Computed values

Within r2SCAN+rVV10, an F atom (in F5W; bonded to W, and to Al of the surface; one of 3 alike) of the adsorbed product of the step WF6 → WF5* + F* on bare Al(111) surface (0.91 nm⁻² coverage) (remark: the product may have lower forms) is found to have a F–W bond length of 2.06 Å, a F–Al bond length to the surface of 1.86 Å and a vertical offset Δz from the highest non-H atom of the pre-adsorption surface of 2.2 Å.